DFT results

Q: What does DFT-HSE06 give for BaSb3 (P21/c, no. 14)?
A: The calculated direct band gap is 1.115 eV, the orientationally averaged effective hole mass (harmonic average) is 0.395 m_0 and the optical transition energy (median) is 2.688 eV.

Task: estimate the PBEsol+DMFT result for Ta2Mo5 (I4/mmm, no. 139).
Answer: largest long-lived d-shell local moment in the paramagnetic state 0.070 Bohr magnetons, maximum equal-time d-shell moment 1.751 Bohr magnetons and m*/m_band 1.072

Task: estimate the DFT-r2SCAN result for CuAlF6 (R-3, no. 148).
Answer: volume 11 Å3/atom

Q: What does rigid-ion Morse (force field) give for ScZn3AlO6 (R3m, no. 160)?
A: The volume is 11 Å3/atom.

Task: estimate the DFT-PBEsol result for Ge2Sn3C3 (Pm, no. 6) (-0.75% uniaxial strain along [100]).
Answer: volume 18 Å3/atom

Task: estimate the DFT-PBEsol result for Mn2W7 (P-3m1, no. 164).
Answer: E_f 0.1 eV per atom

Q: What does DFT-r2SCAN give for Ba6SSe3Te2 (C2/m, no. 12) (-0.8% biaxial strain in the (100) plane)?
A: The volume is 38 Å3/atom.

Task: estimate the r2SCAN+rVV10 result for HfS2 (hafnium disulfide) (P63/mmc, no. 194).
Answer: optical transition energy (median) 5.533 eV